Computed values

When InAl3NAs3 (Cm) (+3% biaxial strain in the (001) plane) is calculated with GFN1-xTB (tight binding), the volume is 19.8 Å³ per atom.
We ran PET-OMat-S (machine-learned potential) on TaP (tantalum phosphide) (P-6m2, #187) and found that its volume is 15.9 Å³ per atom.
When ZnSeO4 (zinc selenate) (Cmcm, #63) is calculated with DFT (PBE), the volume is 12.9 Å³ per atom.
We ran r2SCAN meta-GGA on HfTi7Si7Ge (Pm) (+3% biaxial strain in the (001) plane) and found that its volume is 15.9 Å³ per atom.